* bare Co(0001) slab, surface Co atom (bonded to H and 9 Co, and to O of the adsorbate; 0.1 Å above the adsorbate-free surface's top heavy atom) beside the adsorbed product of the step OH* → O* + H* (earlier: OH is adsorbed alone), θ = 1.19 nm⁻²: r2SCAN ΔSCF on r2SCAN+rVV10 geometries (remark: the product may have lower forms; about the mean of a spin-split line) ΔEB(Co 2p3/2) relative to the substrate line 0.01 eV, initial-state contribution to the Co 2p3/2 core-level shift relative to the substrate peak 0.00 eV, relaxation contribution to the Co 2p3/2 chemical shift with respect to the substrate peak 0.01 eV
* bare monoclinic-phase HfO2 (-111) substrate, Co atom (in C11H10Co2O5; bonded to 4 C and Co, and to O of the surface) of the adsorbed product of the step CCTBA → CO* + C11H10Co2O5* (CCTBA dissociates at its Co-C bond), θ = 0.76 nm⁻²: HSE06 ΔSCF on r2SCAN+rVV10 geometries (remark: not checked against measurements; the product may have lower forms; less sure for a transition metal in a compound) core-level Co 2p3/2 binding-energy shift (relative to Co bonded to 5 C and Co in gaseous CCTBA) -0.79 eV
* bare MgO (100) substrate, Co atom (bonded to 7 C) of intact adsorbed CoCp(CO)2, θ = 0.71 nm⁻²: HSE06 ΔSCF on r2SCAN+rVV10 geometries (remark: not checked against measurements; less sure, as electrons probably drifted into a level that the hole pulls down; less sure for a transition metal in a compound) Co 2p3/2 CLS vs. Co bonded to 7 C in the free CoCp(CO)2 molecule -0.28 eV
* clean (001) face of TiSi2 in the C54 structure, Co atom (in C3CoO3; bonded to 3 C, and to 2 Si and Ti of the surface) of reacted Co(CO)3(NO) (split into C3CoO3 (on Si and Ti), N (on Si and Ti) and O (on Si and Ti)), θ = 0.64 nm⁻²: RPBE ΔSCF on r2SCAN+rVV10 geometries (remark: not checked against measurements; the thin slab distorts; the surface is metastable, as it has a lower form; other products may be lower; less sure for a transition metal in a compound) Co 2p3/2 CLS after adding the surface's pre-adsorption work function (ref. Co bonded to N and 3 C in Co(CO)3(NO) gas) -3.94 eV
* bare Cu(111) slab, Co atom (in C11H10Co2O5; bonded to 5 C, and to Cu of the surface) of the adsorbed product of the step CCTBA → CO* + C11H10Co2O5* (CCTBA dissociates at its Co-C bond), θ = 1.14 nm⁻²: RPBE ΔSCF on r2SCAN+rVV10 geometries (remark: not checked against measurements; the product may have lower forms; less sure for a transition metal in a compound) core-level Co 2p3/2 binding-energy shift (relative to Co bonded to 5 C and Co in gaseous CCTBA, after adding the adsorbate-free surface's work function) -2.55 eV
* uncovered (111) face of CoSi2 with a terminal silicon–cobalt–silicon trilayer, surface Co atom (bonded to 7 Si, and to Cl and Mo of the adsorbate; 0.4 Å below the adsorbate-free surface's top heavy atom) beside reacted MoOCl4 (split into Cl2MoO (on Co and Si), Cl (on Si) and Cl (on Co and Si)), θ = 0.91 nm⁻²: RPBE ΔSCF on r2SCAN+rVV10 geometries (remark: its lab check passed, but had no case like this; other products may be lower) ΔEB(Co 2p3/2) relative to the substrate line -0.12 eV
* α-cristobalite SiO2(101) with 4.9 single silanols per nm², Co atom (in C8H17CoN2; bonded to 2 N, and to 2 O of the surface) of the adsorbed product of the step O-H* + Co(iPr-amd)2 → O-Co(iPr-amd)* + HiPr-amd (iPr-amd = N,N'-diisopropylacetamidinato), coverage 0.61 per nm²: r2SCAN ΔSCF on r2SCAN+rVV10 geometries (remark: not checked against measurements; the product may have lower forms; less sure, as electrons probably drifted into a level that the hole pulls down; about the mean of a spin-split line; functionals disagree widely; less sure for a transition metal in a compound) Co 2p3/2 CLS vs. Co bonded to 7 C in the free CoCp(CO)2 molecule -0.40 eV, final-state (screening) part of the Co 2p3/2 shift (relative to Co bonded to 7 C in gaseous CoCp(CO)2) -0.41 eV